Simulation summary

compound & case & theory & remark & screening function at an interatomic distance of 1.6 Å & screening function at an interatomic distance of 1.8 Å & screening function at an interatomic distance of 2 Å \\
\hline
isolated system of one neutral cobalt atom and one neutral lanthanum atom & lowest electronic state found, interaction energy divided by the bare nuclear Coulomb repulsion & scalar-relativistic r²SCAN & not checked against measurements; r2SCAN's free Co atom has a configuration that isn't the lowest in CCSD(T); r2SCAN's free La atom has a configuration that isn't the lowest in CCSD(T) & 4.49e-05 & -0.000257 & -0.000340 \\